{"formula": "trisilylamine adsorbed on bare RuAl(110)", "case": "coverage 1.00 per nm², reacted: split into Si3NH4 (on Al and Ru) and 5 × H (on Ru), 5 Si-H bonds opened", "xc": "r²SCAN+rVV10", "shortest Si-Al bond length between adsorbate and surface [Å]": 2.53, "shortest Si-Ru bond length between adsorbate and surface [Å]": 2.35, "shortest H-Ru bond length between adsorbate and surface [Å]": 1.78}
{"formula": "Si2* on Al/Sc-terminated Al3Sc(111)", "xc": "rev-vdW-DF2", "minimum adsorbate–surface Si–Al distance [Å]": 2.50, "minimum adsorbate–surface Si–Sc distance [Å]": 2.66, "intramolecular Si–Si bond length of the adsorbed species [Å]": 2.38}